Calculated properties

| Crystal | Symmetry | Case | Method | Magnetic moment [μB per atom] |
|---|---|---|---|---|
| Cr2Fe5 | I4/mmm, no. 139 | (001)-oriented surface, thickness t = 9.6 Å | r²SCAN | 2.1 |
| TiMnSe4 | C2/m, no. 12 | nanosheet, 2-layer-thick film | rev-vdW-DF2 | 0.4 |
| GeTiSe3 | R-3, no. 148 | nanosheet, 2-layer-thick film | HSE06 | 0.0 |
| CrGeO4 | I4_1md, no. 109 | (110)-oriented surface, thickness t = 8.8 Å | HSEsol | 0.3 |
| FePd2O6 | P-31m, no. 162 | - | v2-sregTM | 0.2 |
| LaZrPd2Sb2 | - | (11-20)-oriented film, about 9 Å thick, orientation given in the ordered crystal's axes, with gadolinium in place of the outermost lanthanum | PBEsol | 0.6 |
| Zn2AlIn2MnS8 | C2/m, no. 12 | - | BLYP | 0.3 |
| PuIn | P4/mmm | (110) surface, 8.8 Å film | LDA | 2.8 |
| Cr4SnS8 | F-43m | (001) surface, 10.0 Å film | PBEsol | 0.9 |
| Ti3Ag4 | I4/mmm, no. 139 | - | r²SCAN | 0.1 |
| Ba2UMnS4O2 | I4/mmm | - | SOGGA | 0.5 |
| CeIr2Sn2 | P4/nmm, no. 129 | - | r²SCAN | 0.2 |